Task: estimate the rSCAN result for the (11-20) surface of wurtzite AlAs (P63mc) (10.0 Å film).
Answer: calculated minimum direct energy gap 2.171 eV
As measured, bulk AlAs (zinc blende, F-43m) has a smallest direct gap of 3.03 eV (300 K).

Q: What does RPBE give for trigonal Cd2 Mg2 Se3 Te1 (P3m1)?
A: The calculated minimum direct energy gap is 1.183 eV.

Task: estimate the r2SCAN result for the (001) surface of pyrite-type OsS2 (Pa-3) (11.2 Å film).
Answer: calculated minimum direct energy gap 0.692 eV

Q: What does HSE06 give for the (001) face of rocksalt AgCl (11.2 Å slab)?
A: The calculated minimum direct energy gap is 3.806 eV.
In the lab, bulk AgCl (Fm-3m) shows a smallest direct gap of 5.15 eV (single crystal, direct transition at zone centre).